First-principles data

Task: estimate the ωB97M-V/SMD//B3LYP-D4 result for the first intermediate in the aqueous cleavage of the Ti-O bond of Ti(OH)2F-OTi(OH)3 (a cluster model of TiO2) by H2O2 (keeping its O-O bond) (3 further explicit waters, etchant at 1 mol/L, a path on which the metal first binds the new group; at this point: with the bond whole and a new group other than water on the metal).
Answer: Wiberg bond index (WBI) for the Ti-O bond to the departing group 1.24